Compound & Space group & Case & Theory & Remark & Result \\
\hline
BiCuO4 & #65 & - & HISS & doubtful: it relaxed to a cell whose proportions differ from the given one's by over 8% & lowest optical phonon at the zone centre (negative if imaginary) -460.4 cm⁻¹ \\
BaAu2SiTe3Se & #1 & - & r2SCAN & without LO-TO splitting & top optical phonon 384 cm-1 \\
YScCu2Ge2 & #156 & - & BEEF-vdW & - & volume 18.0 Å³/atom \\
GaSiP & #160 & - & PBEsol & - & bulk modulus 86 GPa \\
Ta3Mo2 & #139 & - & HSE06 & doubtful: it includes the strain energy of another functional's geometry & energy of formation -0.19 eV/atom \\
antiperovskite Fe3PtN & - & - & PBEsol & - & volume 10.9 Å³/atom \\
Ra2ZnSeO6 & #225 & on the lattice of Ra2ZnTeO6 & r2SCAN & - & density of states within about 0.2 eV of the Fermi level 0.356 states/eV per atom \\
CsRbCu2BrCl3 & #8 & - & PBEsol & - & elastic Debye temperature 170.6 K \\
aluminum vanadate (AlVO4) & #12 & - & LDA+U & doubtful & mean electron mass 3.74 m_e \\
BaIn2Ga2 & #139 & at 2 GPa & MS1 & - & density of states within about 0.2 eV of the Fermi level 0.225 states/eV per atom \\
Al5P4Sb & #160 & - & PBEsol & - & volume 22.0 Å³/atom \\
K2LiSb & #216 & - & optB88-vdW & doubtful: the cell is unstable against strain in DFT & elastic constant C11 31.27 GPa; elastic constant C12 13.71 GPa; elastic constant C44 -4.09 GPa \\